First-principles data

Task: estimate the GGA-PBEsol result for NaICl in P1.
Answer: direction-averaged hole mass m$_{h}$ (harmonic mean) 0.931 m₀, G$_{Hill}$ 4.63 GPa, polycrystalline Young's modulus (Hill) 12.45 GPa, Poisson's ratio (Voigt–Reuss–Hill average) 0.343 and polycrystalline P-wave velocity 2.450 km s⁻¹

Q: What does r²SCAN give for NaLiCa$_{2}$AsP in Pmm2, no. 25 (SL with (m, n) = (1, 1)) (remark: doubtful)?
A: The direction-averaged hole mass m$_{h}$ (harmonic mean) is 2.599 m₀.

Task: estimate the MS0 result for Sr$_{2}$LuPO$_{6}$ in Fm$\bar{3}$m, no. 225.
Answer: direction-averaged hole mass m$_{h}$ (harmonic mean) 1.565 m₀

Task: estimate the rev-vdW-DF2 result for In$_{2}$AlGaSe$_{6}$ in P1, no. 1.
Answer: direction-averaged hole mass m$_{h}$ (harmonic mean) 0.350 m₀

Task: estimate the TASK result for Li2RbPSeS3 in Cm.
Answer: direction-averaged hole mass m$_{h}$ (harmonic mean) 1.730 m₀

Q: What does DFT-LDA give for Mg$_{4}$ZnCdO$_{6}$ in C2/m, no. 12?
A: The direction-averaged hole mass m$_{h}$ (harmonic mean) is 1.440 m₀, the G$_{Hill}$ is 105.1 GPa, the polycrystalline Young's modulus (Hill) is 261.2 GPa, the ω$_{max}$(Γ) of the simulation cell is 577.5 cm⁻¹, the ΔH$_{mix}$ relative to Mg$_{2}$CdO$_{3}$ (Immm) and Mg$_{2}$ZnO$_{3}$ (Immm) is 8.598 meV atom⁻¹ and the Poisson's ratio (Voigt–Reuss–Hill average) is 0.242.

Task: estimate the r²SCAN result for MgAl$_{2}$Se$_{4}$ in I$\bar{4}$2m, no. 121.
Answer: direction-averaged hole mass m$_{h}$ (harmonic mean) 1.047 m₀

Task: estimate the LAK result for Al$_{3}$NPAs in Imm2, no. 44 (remark: doubtful).
Answer: direction-averaged hole mass m$_{h}$ (harmonic mean) 0.441 m₀

Q: What does GGA-PBEsol give for Cd$_{2}$Be$_{2}$S$_{3}$Se in Pmm2, no. 25 (remark: doubtful)?
A: The direction-averaged hole mass m$_{h}$ (harmonic mean) is 0.404 m₀.

Task: estimate the rMS-RPBEl result for Cs$_{2}$MnF$_{2}$Cl$_{4}$ in I4/mmm, no. 139 (remark: doubtful).
Answer: direction-averaged hole mass m$_{h}$ (harmonic mean) 3.059 m₀

Task: estimate the GGA-PBEsol result for Ti$_{2}$Pd$_{2}$GeSi in R3m, no. 160.
Answer: direction-averaged hole mass m$_{h}$ (harmonic mean) 0.897 m₀, G$_{Hill}$ 58.59 GPa, polycrystalline Young's modulus (Hill) 156.0 GPa, elastic stiffness c11 247.8 GPa and elastic stiffness c12 115.4 GPa

Q: What does r2SCAN+D3(BJ) give for PoTe$_{3}$Se$_{8}$ in P2/m, no. 10 (remark: doubtful: the gap is so narrow that the bands may be inverted)?
A: The direction-averaged hole mass m$_{h}$ (harmonic mean) is 0.298 m₀.

Q: What does r²SCAN give for CaGeTe$_{2}$ in Pm, no. 6?
A: The direction-averaged hole mass m$_{h}$ (harmonic mean) is 0.480 m₀.

Task: estimate the GGA-PBEsol result for AgSrCO3F in P-6m2 (remark: doubtful).
Answer: direction-averaged hole mass m$_{h}$ (harmonic mean) 1.877 m₀

Task: estimate the HSE result for K$_{2}$Na$_{4}$BiAs in Pmm2, no. 25 (remark: doubtful: the gap is so narrow that the bands may be inverted).
Answer: direction-averaged hole mass m$_{h}$ (harmonic mean) 0.160 m₀

Q: What does GGA-PBEsol give for RbInGeBr$_{6}$ in P312, no. 149 (remark: doubtful)?
A: The direction-averaged hole mass m$_{h}$ (harmonic mean) is 6.273 m₀.

Q: What does HSE give for Mg$_{2}$Zn$_{3}$S$_{4}$Se in I$\bar{4}$m2, no. 119 (remark: doubtful)?
A: The direction-averaged hole mass m$_{h}$ (harmonic mean) is 0.501 m₀.

Q: What does TM give for GaB$_{2}$N$_{2}$P in I$\bar{4}$m2, no. 119?
A: The direction-averaged hole mass m$_{h}$ (harmonic mean) is 0.340 m₀.

Task: estimate the AM05 result for Ca$_{4}$TeSe$_{3}$ in R$\bar{3}$m, no. 166.
Answer: direction-averaged hole mass m$_{h}$ (harmonic mean) 0.445 m₀

Task: estimate the mBJ result for MgCd2Zn3O6 in P3m1.
Answer: direction-averaged hole mass m$_{h}$ (harmonic mean) 1.345 m₀

Q: What does r²SCAN give for Ca$_{2}$SnGeAs$_{4}$ in I$\bar{4}$, no. 82?
A: The direction-averaged hole mass m$_{h}$ (harmonic mean) is 0.323 m₀.

Task: estimate the DFT-LDA result for SnSi5 in Imm2 (remark: doubtful: the gap is so narrow that the bands may be inverted).
Answer: direction-averaged hole mass m$_{h}$ (harmonic mean) 0.185 m₀

Q: What does GGA-PBEsol give for CuSc$_{2}$AsS$_{2}$ in I$\bar{4}$m2, no. 119?
A: The direction-averaged hole mass m$_{h}$ (harmonic mean) is 1.088 m₀, the elastic stiffness c11 is 99.13 GPa, the elastic stiffness c12 is 53.41 GPa, the elastic stiffness c13 is 64.26 GPa and the elastic stiffness c33 is 80.65 GPa.

Q: What does TASK give for Li3Lu2ScS6 in P-31m?
A: The direction-averaged hole mass m$_{h}$ (harmonic mean) is 0.545 m₀.